Computed values

CaMgIn(001) surface (Pnma, #62), 8.7 Å film by r²SCAN => mean distance to the nearest neighbour 3.035 Å, distance between the film's outermost nuclei 7.179 Å, shortest distance between two atoms 2.902 Å
Zr3SiGe2 (C2/c, #15) by LDA => density of states within about 0.4 eV of the Fermi level 0.373 states/eV per atom
Ga5Ge(010) surface (Cmmm, #65), 11.9 Å film by HISS => work function 4.44 eV
Ta10Ga6C (P-31m, #162) by r²SCAN => lattice constant a 7.685 Å, lattice constant c 5.253 Å
La3Pt4Ge2 (C2/m, #12) by vdW-DF-cx (remark: doubtful: it includes the strain energy of another functional's geometry) => formation energy -1.00 eV/atom
FrPbF3 (R3c, #161), Sn at the Pb position, 1 in 6 by HSE => substitution energy 0.32 eV
CsK2CdF5 (Immm, #71), neutral vacancy on the Cd sublattice, 36-atom cell by r²SCAN => mean outward shift of the defect site's first shell of neighbours 0.216 Å, largest shift of a host atom 0.275 Å
Hg2Zn4STe5 (Cm), neutral Hg-on-Zn antisite (site 4 of 4), 36-atom cell by r²SCAN (remark: doubtful: the result may have an error that comes from the set-up or the analysis) => mean outward shift of the defect site's first shell of neighbours 0.162 Å
ScRhTe (F-43m), Pd substituting for Rh, 1 in 8 by r2SCAN+rVV10 => substitution energy 1.10 eV
As4S3Te3 (Cm, #8), atomically thin sheet, 1 layer by HSE06@PBE => computed smallest direct gap 1.576 eV
Cu2HfS3(010) surface (P21/m, #11), 7.3 Å film by HSE => electron affinity 3.58 eV
Hg6S2Se3Te (P-4m2), neutral S vacancy, 24-atom cell, from the pure elements by HSE (remark: doubtful: it includes the strain energy of another functional's geometry) => formation energy 1.04 eV
HfNbTi3C5(110) surface (I4mm, #107), 4.4 Å film by r2SCAN+D3(BJ)-ATM+SOC (remark: doubtful: it includes the strain energy of another functional's geometry) => surface energy 2.09 J/m2
CoGa2Al6(001) surface (Immm, #71), 12.4 Å film by LDA => density of states within about 0.2 eV of the Fermi level 0.421 states/eV per atom
NiSiO3 (C2/c), (001) surface, 4.9 Å film by BEEF-vdW => work function 6.07 eV
AgAlTe2 (I-42d), W substituting for Al, 1 in 8 by evGW@r2SCAN (remark: doubtful) => computed widest gap near the Fermi level 0.656 eV; vs experiment: undoped AgAlTe2 (chalcopyrite, I-42d): band gap = 2.27 eV (300 K)
Be2Ge2PAs3 (C2, #5) by r²SCAN => elastic Debye temperature 450.2 K
Ca2SCl2 (R-3m) by MACE-MPA-0+D3(BJ) (machine-learned potential) => elastic constant C44 6.63 GPa, Poisson's ratio (Hill average) 0.286
Ta3NbW2Ru2 (Pmm2, #25), neutral Nb-on-W antisite, 32-atom cell, from the pure elements by GGA-PBEsol => formation energy 0.09 eV
AgInP2Se6 (P-31c, #163) by r2SCAN+D3(BJ) => formation energy -0.32 eV/atom
MoSi5C6 (P3m1, #156), Sb at the Si position (site 4 of 5), 1 in 20 by GGA-PBEsol => density of states within about 0.4 eV of the Fermi level 0.217 states/eV per atom
CaLa4Au5, (110) film, about 10 Å thick ({110} on the underlying cubic axes), with Y for the outermost Ca by vdW-DF3-opt2 => work function 3.18 eV
Ba2CuO3 (Immm, #71), Al at the Cu position, 1 in 5 by HSE (remark: doubtful: the average over energy may be far from the value at the Fermi level itself, and can even change the other way) => density of states within about 0.4 eV of the Fermi level 0.094 states/eV per atom
hexagonal nickel nitride(11-20) surface, 11.4 Å film by GAM (remark: doubtful: it includes the strain energy of another functional's geometry) => surface energy 1.58 J/m2
Ag2TeS2Se (Cmc21, #36) by HSE => computed widest gap near the Fermi level 2.180 eV, computed gap between filled and empty levels 2.180 eV
Nb4Ir4Ga2BiSb (I-4, #82) by PBE0 => shear modulus (Hill average) 81.42 GPa, Young's modulus (Hill average) 214.3 GPa, highest zone-centre vibration of the computed cell 261.9 cm⁻¹, energy of mixing from Nb2Ir2GaBi and Nb2Ir2GaSb in the I-42d structure 1.492 meV/atom, Poisson's ratio (Hill average) 0.316, longitudinal speed of sound in a polycrystal 5.080 km/s
V3W3Mo2(100) surface (Immm, #71), 4.6 Å film by HSE (remark: doubtful: it includes the strain energy of another functional's geometry) => surface energy 3.79 J/m2
HfPdAu2 (Pmmn), (001) surface, 10.0 Å film by MS0 (remark: doubtful: it includes the strain energy of another functional's geometry) => surface energy 1.49 J/m2
IrSnS4 (C2/m, #12), atomically thin sheet, 2 layers by rVV10 => cleavage energy 0.45 J/m2
Sc4AsS3 (I4/mmm, #139), neutral vacancy on the S sublattice (site 1 of 2), 32-atom cell by r²SCAN => mean outward shift of the defect site's first shell of neighbours 0.047 Å, largest shift of a host atom 0.063 Å
TiIrGe(001) surface (Pnma, #62), 14.7 Å film by HSE => work function 4.35 eV
BiCoO3 (Pnma) by HSE => volume 10.8 Å³/atom